Calculated properties

## cyclo[CCCHCHCHCH]* → CCHCHCHCHC* on Ru(0001)
harmonic transition-state theory on RPBE//rev-vdW-DF2 results
lg(k_fwd/s⁻¹) at 200 °C: 4.9
lg(k_fwd/s⁻¹) at 300 °C: 6.4
lg(k_fwd/s⁻¹) at 400 °C: 7.4
log₁₀ of the backward rate constant k_b (s⁻¹) at 300 °C: 3.8